Calculated properties

## Si (silicon), substitutional vanadium, charge -1, spin 1, about Td symmetry, nucleus: Si with 4 Si at 2.34 to 2.36 Å, 3.88 Å from the atom with the most spin, mean of 12 alike
r²SCAN on HSE06 geometries results
net spin on the atom (in its Voronoi cell): 0.006 electrons